Computed values

When the dissociation of adsorbed (CH3)2NNH2 into adsorbed CH3N(CH2)NH2 and H on Ir(111) at an EtCp precoverage of 1.9 nm⁻² (1.61 nm² cell) is calculated with RPBE//rev-vdW-DF2 (remark: any barrier to entering the layer is left out), the transition-state energy referenced to the vapour-phase reactant is 0.75 eV.
When the gas-phase proton-transfer reaction SiH3N(CH3)2 + HBr → SiH3Br + HN(CH3)2 is calculated with PBE0-D3(BJ)//ωB97X-D3(BJ), the enthalpy of reaction at 298 K is -40.8 kJ mol⁻¹.
We ran r2SCAN on wurtzite AlN co-doped with Ca (16.7% of cation sites) and Zr (16.7% of cation sites) ((0001) film at +3% biaxial strain, one quasi-random Al32Ca8Zr8N48 cell, lowest unconstrained path found for polarization reversal in 48 formula units) (remark: not checked against measurements) and found that its ferroelectric switching barrier is 34.3 meV per formula unit.
When the recoil ejection of HfBr from the surface of hydroxylated monoclinic HfO2(001), with 7.6 bridging OH per nm², then modified (OH replaced by Br: 0.9 per nm²) (kick along the outward normal to the group HfBr as a whole, which has 6 Hf-O bonds to the surface and whose Hf lies 2.44 Å below the highest atom, 1.06 nm² cell at 0 K) is calculated with r2SCAN+rVV10 on r2SCAN geometries (remark: not checked against measurements), the frozen-fragment dissociation energy for loss of neutral HfBr is 22.28 eV.